cubic Li2MgZn (Fm-3m) | HSE | bulk elastic modulus 30 GPa
tetragonal AgPtTi2 (P4/mmm) | HSE | computed band-gap energy 0.00 eV
orthorhombic Co2HfZnZr (Imm2), uniaxial strain ∥ [010]: +1.5% | GGA-PBEsol | lowest ω_opt(Γ) (< 0 if imaginary) 134.0 cm⁻¹
hexagonal GeIrTa (P-62m) | GGA-PBEsol | DOS within ~0.2 eV of EF 0.808 states/eV per atom | arithmetic mean of the Voigt and Reuss shear moduli 86.96 GPa | polycrystalline Young's modulus (Hill) 234.1 GPa | C11 373.7 GPa | C12 196.0 GPa | C13 205.2 GPa
tetragonal CuFe3 (I4/mmm) | MACE-MPA-0 (machine-learned potential) (remark: without LO-TO splitting) | ω_max(Γ) 204 cm⁻¹
Cd3ZnTe4 (Amm2), -3% uniaxial strain along [100] | PBE0-1/3 | lowest ω_opt(Γ) (< 0 if imaginary) 30.99 cm⁻¹
ScRhNiZn (F-43m) | r²SCAN (remark: doubtful: the average over energy may be far from the value at the Fermi level itself, and can even change the other way) | DOS within ~0.2 eV of EF 0.515 states/eV per atom
tetragonal CaP2Sn (I-42d) | GGA-PBEsol (remark: without LO-TO splitting) | ω_max(Γ) 352 cm⁻¹